First-principles data

Task: estimate the DFT (r2SCAN) result for CuRu2P4O14 in P-1.
Answer: resistivity–mean free path product along the worst axis 418 ×10⁻¹⁶ Ω m² and current spin polarisation P -100 %

Q: What does DFT (r2SCAN) give for Zr2PdAu in Pmc21?
A: The resistivity–mean free path product along the worst axis is 21.5 ×10⁻¹⁶ Ω m² and the current spin polarisation P is 0.0 %.

Q: What does DFT (r2SCAN) give for In2Hf8C3N3 in P-3m1?
A: The resistivity–mean free path product along the worst axis is 56.3 ×10⁻¹⁶ Ω m².

Q: What does DFT (r2SCAN) give for Sc4Ru3Rh in I4/mmm?
A: The resistivity–mean free path product along the worst axis is 9.21 ×10⁻¹⁶ Ω m².